r2SCAN-D4//ωB97X-D3(BJ) run on gas-phase dissociative ionization e⁻ + InMeEt → InEt + CH3⁺ + 2 e⁻ (remark: not checked against measurements) finished: thermochemical threshold energy at 0 K = 11.29 eV
ωB97M-V//ωB97X-D3(BJ) run on gas-phase dissociative electron attachment e⁻ + HfCp2Br2 → HfCp2Br⁻ + Br (remark: not checked against measurements) finished: thermochemical threshold energy at 0 K = 3.45 eV
r2SCAN-D4//ωB97X-D3(BJ) run on gas-phase dissociative ionization e⁻ + Zn(acac) → Zn + acac⁺ (rearranged) + 2 e⁻, acac: acetylacetonato (remark: not checked against measurements) finished: thermochemical threshold energy at 0 K = 10.29 eV
r2SCAN-D4//ωB97X-D3(BJ) run on gas-phase dissociative electron attachment e⁻ + CH2=NH → CH2⁻ + NH, parent molecule: methanimine (remark: not checked against measurements) finished: thermochemical threshold energy at 0 K = 5.78 eV
r2SCAN-D4//ωB97X-D3(BJ) run on the gas-phase ion-pair formation e⁻ + i-Si4H10 → Si(SiH3)3⁺ + H⁻ + e⁻ (remark: not checked against measurements) finished: thermochemical threshold energy at 0 K = 10.11 eV
r2SCAN-D4//ωB97X-D3(BJ) run on gas-phase dissociative electron attachment e⁻ + BMe2(OSiMe3) → BMe(OSiMe3)⁻ (rearranged) + CH3 (remark: not checked against measurements) finished: thermochemical threshold energy at 0 K = 2.88 eV
B2GP-PLYP-D3(BJ)//ωB97X-D3(BJ) run on gas-phase ion-pair formation e⁻ + HfCl4(OMe2) → HfCl4⁻ + Me2O⁺ + e⁻ (remark: not checked against measurements) finished: thermochemical threshold energy at 0 K = 9.58 eV
ωB97M-V//ωB97X-D3(BJ) run on gas-phase dissociative electron attachment e⁻ + Ir(allyl)(CO) → Ir(CO)⁻ + allyl (remark: not checked against measurements; unsure, as CCSD(T) disagrees) finished: thermochemical threshold energy at 0 K = 1.99 eV
PBE0-D3(BJ)//ωB97X-D3(BJ) run on the gas-phase dissociative electron attachment e⁻ + Ga(OiPr) → Ga⁻ + OiPr (remark: not checked against measurements; an atom's spin-orbit lowering may be too small) finished: thermochemical threshold energy at 0 K = 3.65 eV
B2GP-PLYP-D3(BJ)//ωB97X-D3(BJ) run on dissociative electron attachment to gas-phase TeO2Br yielding TeOBr⁻ + O (remark: not checked against measurements; a ground state's spin is unsure) finished: thermochemical threshold energy at 0 K = 0.06 eV
r2SCAN-D4//ωB97X-D3(BJ) run on gas-phase dissociative electron attachment e⁻ + HNsBu2 → CH3CHNHCH(CH3)CH2CH3⁻ + C2H5, parent molecule: di-sec-butylamine (remark: not checked against measurements) finished: thermochemical threshold energy at 0 K = 3.37 eV
B2GP-PLYP-D3(BJ)//ωB97X-D3(BJ) run on gas-phase dissociative ionization e⁻ + SiMe2F(NHSiMe3) → SiMeF(NHSiMe3)⁺ + CH3 + 2 e⁻ (remark: not checked against measurements) finished: thermochemical threshold energy at 0 K = 9.93 eV
B2GP-PLYP-D3(BJ)//ωB97X-D3(BJ) run on dissociative electron capture by gaseous Mo(NH2)3 to form the Mo(NH2)2⁻ anion and neutral NH2 (remark: not checked against measurements; spin-contaminated) finished: thermochemical threshold energy at 0 K = 3.20 eV
B2GP-PLYP-D3(BJ)//ωB97X-D3(BJ) run on the gas-phase dissociative ionization e⁻ + Ge(NMe2)3 → Ge(NMe2)2⁺ + NMe2 + 2 e⁻ (remark: not checked against measurements) finished: thermochemical threshold energy at 0 K = 8.40 eV
B2GP-PLYP-D3(BJ)//ωB97X-D3(BJ) run on EI fragmentation TaH + e⁻ → H⁺ + Ta + 2e⁻ in the gas phase (remark: not checked against measurements; a ground state's spin is unsure; an atom's spin-orbit lowering may be too small) finished: thermochemical threshold energy at 0 K = 15.85 eV
B2GP-PLYP-D3(BJ)//ωB97X-D3(BJ) run on LiBr-loss channel giving LiBr⁻ in gas-phase DEA to (LiBr)2 (remark: not checked against measurements) finished: thermochemical threshold energy at 0 K = 1.48 eV